Calculated properties

[HSE06 hybrid DFT] low quartz (SiO2), iron substitutional on silicon (Fe_Si), charge -2, spin 2, about C2 symmetry, nucleus: O with 2 Si at 1.59 to 1.63 Å, 4.44 Å from the atom with the most spin, mean of 2 alike: principal component of A(¹⁷O) with the smallest absolute value = -0.59 MHz, ¹⁷O principal hyperfine coupling constant (middle by magnitude) = -0.61 MHz, ¹⁷O A-tensor eigenvalue of largest magnitude = -1.06 MHz, core contribution to the ¹⁷O Fermi contact term = 0.02 MHz